- 2H-WSe2 (P63/mmc), Cl on Se's site next to a vacancy of Se, 2H polytype, at the measured lattice, charge +1, C3v symmetry, local vibrational mode: the only one: DFT (r2SCAN) (remark: may lie within the host's longitudinal optical band) mode kinetic energy fraction on the defect Cl 0.56, maximum kinetic energy distribution (KED) fraction among the 3 tungsten atoms 2.43 Å from the defect's chlorine 0.06, fraction of the mode's kinetic energy on a W atom 2.43 Å from the defect's Cl atom (2nd largest fraction among 3 such atoms) 0.06, kinetic energy fraction of the mode localised on the 3rd largest contributor of the 3 W neighbours at 2.43 Å from the defect Cl 0.06, vibration angle of the defect's Cl atom with respect to the c-axis 0 °